compound  space group  system  functional  remark  result  experimental value
BaI2  Pnma  -  DFT (LDA)  -  formation energy from the elements -2.20 eV atom⁻¹  formation enthalpy -605 kJ/mol (298 K)
Ta₂HfMgO₈  C2  neutral point defect V(Ta) (site 1 of 2), cell size N_atoms = 24  DFT-PBE  doubtful  largest atomic spin magnetic moment 0.938 Bohr magnetons  -
2H-SnS₂  -  2D sheet, 1L nanosheet  DFT (LDA)  -  cleaving energy 0.17 J/m2  -
CsRbI2  R-3m  (11-20) surface, 10.8 Å film  DFT-PBE  -  surface energy 0.14 J/m2  -